DFT results

rhombohedral Cl<sub>6</sub>MgMo in R-3, no. 148 / DFT-HSE06 / isotropic shear modulus μ (Hill approximation) 18.78 GPa / E<sub>Hill</sub> 45.13 GPa / elastic stiffness constant C<sub>11</sub> 42.67 GPa / elastic stiffness constant C<sub>12</sub> 7.27 GPa / elastic stiffness constant C<sub>13</sub> 18.12 GPa / elastic stiffness constant C<sub>33</sub> 64.00 GPa
tetragonal AsGa<sub>3</sub>Sb<sub>2</sub> in P-4m2, no. 115 / DFT-PBEsol / ΔH<sub>f</sub> -0.16 eV per atom
Ca2InCuP2 in P-6m2, on the lattice of Ca2AuCuP2 / PBEsol+D3 / density of states N(E) averaged over approximately E<sub>F</sub> ± 0.2 eV 0.459 states/eV per atom
In5Al3P8 in Cm / GFN1-xTB (tight binding) (remark: without LO-TO splitting) / maximum zone-center phonon frequency (no LO-TO splitting) 404 1/cm
monoclinic CMoV in P2/m, no. 10 / PBEsol+DMFT / calculated band gap 0.00 eV; vs experimental value: CMoV (hexagonal): band gap 0 eV (a metal, no gap)
monoclinic ordered Mg<sub>0.25</sub>Cd<sub>0.5</sub>Hg<sub>0.25</sub>S in Pm, no. 6, uniaxial [001] strain of +1.2% / MS-PBEl / calculated band gap 1.38 eV
Ta4AlW5 in P4/mmm, +1% biaxial strain in the (001) plane / DFT-r2SCAN / ε<sub>zz</sub> (z normal to the (001) plane) -0.842 %
BaTeS2 in P4mm / mBEEF / average volume per atom 29.1 Å^3/atom
monoclinic AgGaSeTe in Cc, no. 9 / DFT-r2SCAN / electron effective mass m* 0.09 m_e
NaBrF2 in P63/mmc, -1.5% uniaxial strain along [0001], other dimensions held / rSCAN / energy difference ΔE with respect to the unstrained lattice 2.008 meV per atom / uniaxial stress σ (positive in tension) -1.194 GPa
tetragonal AlH<sub>5</sub>Rb<sub>2</sub> in P4/mmm, no. 123, lattice parameters set to Cs<sub>2</sub>AlH<sub>5</sub> values / HLE16 / calculated lowest direct bandgap 3.638 eV
monoclinic BGaInSb<sub>3</sub> in Cm, no. 8 / DFT-r2SCAN / mass density 5.816 g/cc / average distance from each atom to its closest neighbor 2.450 Å / a 14.02 Å / unit-cell edge length b 4.174 Å / length of lattice vector c 6.068 Å / lattice angle β of the conventional cell 115.6 °